cubic yttrium sesquioxide (Ia-3), Ni-for-Y substitution (Ni_Y), charge -1, spin 1, on the Y site with 6 O at a mean 2.28 Å, about S6 symmetry, nucleus: Ni with 6 O at 2.24 Å, part of the defect and with the most spin by r²SCAN on HSE06 geometries (remark: transition-metal guests' couplings missed their lab check; much of the isotropic part may be the PAW potential's error; the orbital term is left out, and may be large) → isotropic ⁶¹Ni hyperfine interaction 64.3 MHz